When Rb₂NaCeF₆ [I4/m, tetragonal] is calculated with hybrid DFT (HSE06), the computed VBM–CBM gap is 4.06 eV.